DFT results

Within SevenNet-0 (machine-learned potential), NbMoCo4 (No. 216) (-2.4% equibiaxial strain in (001)) is found to have a V/N of 12.3 A^3/atom.
Within r²SCAN, Ag2LiScCl6 (No. 225) is found to have a V/N of 23.0 A^3/atom.
Within PBE0@PBE, CsKCl2 (Cmcm) (on the lattice of CsAgCl2) is found to have a calculated smallest valence-to-conduction band gap at the same k-point of 6.918 eV.
ordered W0.25Mo0.75 (No. 10) (uniaxial strain ε = +2.4% along [001]) was studied in r²SCAN (remark: doubtful), where its strain energy per atom equals 9.675 meV atom⁻¹.
Within r²SCAN, Zr4Al3C6 (No. 194) (remark: doubtful: it includes the strain energy of another functional's geometry) is found to have an E_form of -0.80 eV/atom.
ordered In0.4Ga0.2Al0.4Sb (No. 8) was studied in PET-MAD-S 1.6 (machine-learned potential), where its V/N equals 31.5 A^3/atom.
Within r2SCAN+rVV10, HfSiO4 (No. 187) (-1.5% equibiaxial strain in (0001)) is found to have a directional harmonic mean hole mass ⟨1/mh*⟩⁻¹ of 1.931 mₑ, a strain energy per atom of 4.908 meV atom⁻¹ and a direction-averaged in-plane stress σip (positive for tension) of -2.127 GPa.
Measurements on SrHfO3 (monoclinic) find a formation enthalpy of -1783.6 kJ/mol (298 K). Within MACE-MPA-0 (machine-learned potential), cubic SrHfO3 (Pm-3m) is found to have an E_form of -3.52 eV/atom.
HfVO4 (No. 119) ((001)-layered antiferromagnetic order) was studied in PBEsol, where its magnetic moment equals 0.00 μB per atom.
In experiments on SnO (tetragonal, P4/nmm), the density is 6.446 g/cm³. SnO (No. 225) was studied in PBE, where its volumetric mass density equals 6.672 g cm⁻³, its average nearest-neighbor distance equals 2.559 Å, its a equals 5.118 Å and its average nearest-neighbor distance at the 6-coordinate Sn site equals 2.559 Å.
Within PBE+D3(BJ), gray selenium (Se) is found to have a me* of 0.10 mₑ.
Within PBE, ordered AlTa0.5Nb0.5N2O (No. 1) (uniaxial strain ε = -0.8% along [100]) is found to have a me* of 3.30 mₑ.
CdIn2Se4 (No. 39) was studied in PBE+D3(BJ) (remark: doubtful: it includes the strain energy of another functional's geometry), where its E_form equals -0.52 eV/atom.
Within LDA, Tl2ClI (R-3m) is found to have an E_form of -0.90 eV/atom.
BaCaNb2O6 (P4/mmm) (+1.8% shear strain between [001] and [110]) was studied in r²SCAN, where its average nearest-neighbor distance equals 2.171 Å, its shortest bond length from O to its first coordination sphere equals 1.971 Å and its distance from O to its farthest first-shell neighbor equals 2.066 Å.
Within PBE, ZnCo2Ge (No. 225) (at the lattice parameters of MnCo2Ge) is found to have a density of states within about 0.2 eV of the Fermi energy of 0.656 states/eV per atom, a ⟨vF⟩ of 2.675 10⁵ m/s, an electron spin polarization in an energy window around EF of 32.82 % and a highest spin magnetic moment among all atomic sites of 0.153 μB.
TiW (Cmmm) (+1.5% uniaxial strain along [010]) was studied in r²SCAN (remark: without LO-TO splitting), where its ω_max(Γ) equals 239 cm^-1.
Sc2O2Te (No. 139) (uniaxial strain ε = -1% along [001]) was studied in PET-OMAD-S (machine-learned potential), where its V/N equals 15.4 A^3/atom.
Experiment gives CuZr (amorphous) a shear modulus of 31.3 GPa, a Young's modulus of 83.5 GPa and a Poisson's ratio of 0.39 (ultrasonic velocity). B2 CuZr was studied in PET-OMat-S (machine-learned potential), where its Hill shear modulus equals 24.15 GPa, its polycrystalline Young's modulus (Hill) equals 67.70 GPa, its elastic stiffness c11 equals 126.9 GPa, its elastic stiffness c12 equals 108.0 GPa, its elastic stiffness c44 equals 44.41 GPa and its Hill-averaged Poisson ratio equals 0.401.
In experiments on unstrained ZnSnP2 (I-42d), the band gap is 1.62 eV. ZnSnP2 (No. 122) (at the lattice parameters of ZnGeP2) was studied in optB88-vdW, where its calculated electronic band gap equals 0.99 eV.
Within PBE, NiGaZn2 (P4/mmm) (+1% biaxial strain in the (001) plane) is found to have a density of states within about 0.2 eV of the Fermi energy of 0.388 states/eV per atom and a direction-averaged in-plane stress σip (positive for tension) of 0.804 GPa.
Within revTPSS, ordered Si1.5Ge0.5C (No. 156) (remark: doubtful: it includes the strain energy of another functional's geometry) is found to have an E_form of -0.04 eV/atom.
RuNiAl2 (P4mm) was studied in PBEsol, where its density of states within about 0.4 eV of the Fermi energy equals 0.455 states/eV per atom.
ordered Mg0.25Zn0.75O (No. 160) (-1% equibiaxial strain in (10-10)) was studied in rigid-ion Morse (force field), where its strain energy per atom equals 1.272 meV atom⁻¹ and its direction-averaged in-plane stress σip (positive for tension) equals -1.715 GPa.